Calculated properties

| formula | space group | case | theory | remark | PBEsol band gap [eV] |
|---|---|---|---|---|---|
| Ho14Si4As13 | P-3m1 | compare: mixture | PBEsol | 4f levels left out | 0.00 |
| tetragonal Cr17FeSi36 | P4/mmm | compare: mixture | PBEsol | - | 0.00 |